| formula | space group | functional | remark | enthalpy of mixing ΔH_mix from the F-43m end members AlP and AlAs [meV/atom] |
|---|---|---|---|---|
| ordered AlAs0.75P0.25 | P-43m | AM05 | doubtful: it includes the strain energy of another functional's geometry | 5.196 |
| Al2AsP | P-4m2 | GGA-PBEsol | doubtful: it includes the strain energy of another functional's geometry | 6.557 |